DFT results

In8As7P in F-43m, electrons by HSE06 with spin–orbit coupling → thermopower at 900 K for a doping level of 1e+18 cm⁻³ -214 μV/K, thermopower at 900 K for a doping level of 1e+19 cm⁻³ -103 μV/K
beta-PbO2, n-type carriers by r²SCAN with spin–orbit coupling (remark: The undoped crystal's own electrons and holes change the coefficient by 10 μV/K or more up to 10²⁰ per cm³ at 300 K, up to 10²⁰ at 600 K and up to 10²⁰ at 900 K, and the second set's often at heavier doping and lower temperature too. Those values hang on the overlap, and on giving electrons and holes the same relaxation time. r2SCAN can close a real gap. HSE06 gives these bands a gap of 0.07 eV) → thermopower at 900 K for a doping level of 1e+18 cm⁻³ -20 μV/K, thermopower at 900 K for a doping level of 1e+19 cm⁻³ -21 μV/K, thermopower at 900 K for a doping level of 1e+20 cm⁻³ -33 μV/K
Ba3Ge2B6O16 in P-1, electrons by HSE06 with spin–orbit coupling → thermopower at 900 K for a doping level of 1e+18 cm⁻³ -576 μV/K, thermopower at 900 K for a doping level of 1e+19 cm⁻³ -378 μV/K, thermopower at 900 K for a doping level of 1e+20 cm⁻³ -190 μV/K, thermopower at 900 K for a doping level of 1e+21 cm⁻³ -48 μV/K
RbLu(SO4)2 in P2/c, electrons by r²SCAN with spin–orbit coupling → thermopower at 900 K for a doping level of 1e+18 cm⁻³ -622 μV/K, thermopower at 900 K for a doping level of 1e+19 cm⁻³ -426 μV/K, thermopower at 900 K for a doping level of 1e+20 cm⁻³ -242 μV/K, thermopower at 900 K for a doping level of 1e+21 cm⁻³ -123 μV/K
cubic RhPSe in P213, n-type carriers by HSE06 with spin–orbit coupling → thermopower at 900 K for a doping level of 1e+18 cm⁻³ -841 μV/K, thermopower at 900 K for a doping level of 1e+19 cm⁻³ -643 μV/K, thermopower at 900 K for a doping level of 1e+20 cm⁻³ -445 μV/K, thermopower at 900 K for a doping level of 1e+21 cm⁻³ -250 μV/K
cubic Cd3BeTe4 in P-43m, n-type carriers by r²SCAN with spin–orbit coupling → thermopower at 900 K for a doping level of 1e+18 cm⁻³ -387 μV/K, thermopower at 900 K for a doping level of 1e+19 cm⁻³ -203 μV/K, thermopower at 900 K for a doping level of 1e+20 cm⁻³ -100 μV/K
cubic Cu3AsO4 in P-43m, n-type carriers by r²SCAN with spin–orbit coupling (remark: The undoped crystal's own electrons and holes change the coefficient by 10 μV/K or more up to 10²¹ per cm³ at 300 K, up to 10²¹ at 600 K and up to 10²¹ at 900 K, and the second set's often at heavier doping and lower temperature too. Those values, of which some even have their sign reversed, hang on the overlap, and on giving electrons and holes the same relaxation time. r2SCAN can close a real gap. HSE06 gives these bands a gap of 0.36 eV) → thermopower at 900 K for a doping level of 1e+18 cm⁻³ -24 μV/K, thermopower at 900 K for a doping level of 1e+19 cm⁻³ -24 μV/K, thermopower at 900 K for a doping level of 1e+20 cm⁻³ -25 μV/K, thermopower at 900 K for a doping level of 1e+21 cm⁻³ -32 μV/K
Cu2Ga2Te3Se in C2, electrons by r²SCAN with spin–orbit coupling (remark: The undoped crystal's own electrons and holes change the coefficient by 10 μV/K or more up to 10¹⁸ per cm³ at 900 K, and the second set's often at heavier doping and lower temperature too. Those values hang on the gap, and on giving electrons and holes the same relaxation time. r2SCAN usually makes a gap too narrow. HSE06 gives these bands a gap of 1.19 eV) → thermopower at 900 K for a doping level of 1e+18 cm⁻³ -361 μV/K, thermopower at 900 K for a doping level of 1e+19 cm⁻³ -313 μV/K, thermopower at 900 K for a doping level of 1e+20 cm⁻³ -181 μV/K
orthorhombic ordered InAs0.25P0.75 in Amm2, hole transport by r²SCAN with spin–orbit coupling (remark: The undoped crystal's own electrons and holes change the coefficient by 10 μV/K or more up to 10¹⁸ per cm³ at 900 K, and the second set's often at heavier doping and lower temperature too. Those values hang on the gap, and on giving electrons and holes the same relaxation time. r2SCAN usually makes a gap too narrow. HSE06 gives these bands a gap of 1.06 eV) → thermopower at 900 K for a doping level of 1e+18 cm⁻³ 525 μV/K, thermopower at 900 K for a doping level of 1e+19 cm⁻³ 466 μV/K, thermopower at 900 K for a doping level of 1e+20 cm⁻³ 277 μV/K, thermopower at 900 K for a doping level of 1e+21 cm⁻³ 114 μV/K
CaTiSiO5 in C2/c, holes by HSE06 with spin–orbit coupling → thermopower at 900 K for a doping level of 1e+18 cm⁻³ 850 μV/K, thermopower at 900 K for a doping level of 1e+19 cm⁻³ 652 μV/K, thermopower at 900 K for a doping level of 1e+20 cm⁻³ 454 μV/K, thermopower at 900 K for a doping level of 1e+21 cm⁻³ 257 μV/K
monoclinic CaYBiSe4 in P2/m, hole transport by r²SCAN with spin–orbit coupling → thermopower at 900 K for a doping level of 1e+18 cm⁻³ 720 μV/K, thermopower at 900 K for a doping level of 1e+19 cm⁻³ 530 μV/K, thermopower at 900 K for a doping level of 1e+20 cm⁻³ 336 μV/K, thermopower at 900 K for a doping level of 1e+21 cm⁻³ 150 μV/K
Zr2NiP2 in P63/mmc, electrons by r²SCAN with spin–orbit coupling (remark: The undoped crystal's own electrons and holes change the coefficient by 10 μV/K or more up to 10²¹ per cm³ at 300 K, up to 10²¹ at 600 K and up to 10²¹ at 900 K, and the second set's often at heavier doping and lower temperature too. Those values hang on the overlap, and on giving electrons and holes the same relaxation time. r2SCAN can close a real gap. HSE06 gives these bands no gap) → thermopower at 900 K for a doping level of 1e+18 cm⁻³ -29 μV/K, thermopower at 900 K for a doping level of 1e+19 cm⁻³ -30 μV/K, thermopower at 900 K for a doping level of 1e+20 cm⁻³ -31 μV/K, thermopower at 900 K for a doping level of 1e+21 cm⁻³ -43 μV/K
monoclinic ZrTe3 in P21/m, n-type carriers by HSE06 with spin–orbit coupling → thermopower at 900 K for a doping level of 1e+18 cm⁻³ -52 μV/K, thermopower at 900 K for a doping level of 1e+19 cm⁻³ -52 μV/K, thermopower at 900 K for a doping level of 1e+20 cm⁻³ -50 μV/K, thermopower at 900 K for a doping level of 1e+21 cm⁻³ -31 μV/K
vacancy-ordered double perovskite Cs2PtBr6, n-type carriers by r²SCAN with spin–orbit coupling → thermopower at 900 K for a doping level of 1e+18 cm⁻³ -656 μV/K, thermopower at 900 K for a doping level of 1e+19 cm⁻³ -460 μV/K, thermopower at 900 K for a doping level of 1e+20 cm⁻³ -265 μV/K, thermopower at 900 K for a doping level of 1e+21 cm⁻³ -91 μV/K
monoclinic BaSiO3 in C2/c, hole transport by HSE06 with spin–orbit coupling (remark: The holes are so heavy that they may hop rather than move in bands, which the calculation assumes) → thermopower at 900 K for a doping level of 1e+18 cm⁻³ 832 μV/K, thermopower at 900 K for a doping level of 1e+19 cm⁻³ 634 μV/K, thermopower at 900 K for a doping level of 1e+20 cm⁻³ 436 μV/K, thermopower at 900 K for a doping level of 1e+21 cm⁻³ 240 μV/K
tetragonal Cs3PtH5 in P4/mbm, n-type carriers by HSE06 with spin–orbit coupling → thermopower at 900 K for a doping level of 1e+18 cm⁻³ -680 μV/K, thermopower at 900 K for a doping level of 1e+19 cm⁻³ -482 μV/K, thermopower at 900 K for a doping level of 1e+20 cm⁻³ -286 μV/K, thermopower at 900 K for a doping level of 1e+21 cm⁻³ -105 μV/K